Computed values

At the optB88-vdW//rev-vdW-DF2 level, the reaction WH2Cp2* + O* → WH2(cyclo[CCHCHCHCH])(Cp)* + OH* on W(110) (remark: this method puts whole depositions too far uphill) shows an energy change of the surface reaction, each species adsorbed on its own of 0.46 eV.